DFT results

(11-21)-oriented hexagonal Ag2 In3 Pd1 Y3 surface (P-62m) by PET-MAD, on structures that it relaxed and DFT didn't (remark: on the YAg side of (11−21), nearest to Y) → dissociation barrier of adsorbed N2 (MLIP, on MLIP-relaxed structures) 0.84 eV, E_TS for N2 dissociation (relaxed and evaluated with an ML potential) -0.17 eV
Mo2AlB2 (P4/mbm), (110) surface by PET-MAD, on structures that it relaxed and DFT didn't (remark: on the Mo side of (110), nearest to B and Mo) → dissociation barrier of adsorbed N2 (MLIP, on MLIP-relaxed structures) 1.33 eV, E_TS for N2 dissociation (relaxed and evaluated with an ML potential) -0.23 eV, dissociative adsorption energy of N2 with fragments on neighboring sites, relaxed and evaluated with a machine-learned potential -2.21 eV
(0 0 1)-oriented tetragonal Ir1 Os1 P1 Si1 Th1 surface (P4/nmm) by PET-MAD, on structures that it relaxed and DFT didn't (remark: on the Th side of (001), nearest to Ir) → dissociation barrier of adsorbed N2 (MLIP, on MLIP-relaxed structures) 1.26 eV, E_TS for N2 dissociation (relaxed and evaluated with an ML potential) -0.74 eV, dissociative adsorption energy of N2 with fragments on neighboring sites, relaxed and evaluated with a machine-learned potential -2.25 eV
(0 0 1)-oriented monoclinic Ca2 Ni2 Sm1 surface (C2/m) by PET-MAD, on structures that it relaxed and DFT didn't (remark: on (001), nearest to Ni) → dissociation barrier of adsorbed N2 (MLIP, on MLIP-relaxed structures) 0.24 eV, E_TS for N2 dissociation (relaxed and evaluated with an ML potential) -1.53 eV, dissociative adsorption energy of N2 with fragments on neighboring sites, relaxed and evaluated with a machine-learned potential -2.87 eV
LiZr2Os3Si3 (Amm2), (131) surface by PET-MAD, on structures that it relaxed and DFT didn't (remark: on the Si side of (131), nearest to Os and Si) → dissociation barrier of adsorbed N2 (MLIP, on MLIP-relaxed structures) 1.02 eV, E_TS for N2 dissociation (relaxed and evaluated with an ML potential) -0.21 eV, dissociative adsorption energy of N2 with fragments on neighboring sites, relaxed and evaluated with a machine-learned potential -2.76 eV